S vacancy near the interface of an amorphous SiO₂ layer on a MoS₂ monolayer, 1.5 Å deep in single-layer MoS₂ (interface 1), Mo-coordinated site, CN = 3 by HSE06+D3(BJ) (remark: one site in one model; a nearby site is lower; a lower state of another sort isn't counted; includes a wider rearrangement of the stack; not converged with the cell's size; a broken-symmetry spin state; this method missed its lab check) -> effective correlation energy U for defect charge q = -1 0.68 eV
In₀.₅Ga₀.₅As(110)–Al₂O₃ interface structure, added F atom (bonded to 1 Al at 1.74 Å; 2.1 Å into the amorphous Al2O3 from the interface) at an As dangling bond (backed by two Ga and one In) with added F (charge 0; 0.3 Å into the amorphous Al2O3 from the interface) in a stack by HSE06 hybrid DFT (remark: one small model of the interface; the alloy is an ordered stand-in; the passivant doesn't stay bonded at the defect; the defect has rebonded away from its first site) -> IAO atomic charge of fluorine in the electronic ground state -0.58 e
cubic AsGa, Ti interstitial, charge +2, spin 1, about C3v symmetry, nucleus: Ga with 4 As at 2.36 to 2.53 Å and 1 Ti at 2.71 Å, 2.71 Å from the atom with the most spin by HSE06 hybrid DFT (remark: the isotropic part lacks core polarization) -> smallest-magnitude principal value of the ⁶⁹Ga hyperfine tensor -11.5 MHz, intermediate-magnitude principal value of the ⁶⁹Ga hyperfine tensor -12.0 MHz, ⁶⁹Ga principal hyperfine coupling constant (largest in magnitude) -12.0 MHz
hafnon (HfO₄Si), B-H pair (B_Si–Hᵢ), charge +1, spin 1/2, about C1 symmetry, nucleus: O with 1 B at 1.41 Å and 2 Hf at 2.17 to 2.28 Å, 2.44 Å from the atom with the most spin by r²SCAN on HSE06 geometries (remark: in a test radical the isotropic part was over 25% off the all-electron value) -> ¹⁷O hyperfine coupling (A_xx + A_yy + A_zz)/3 -13.3 MHz, electron–nuclear dipolar coupling constant T for ¹⁷O (A∥ = A_iso + 2T) -17.7 MHz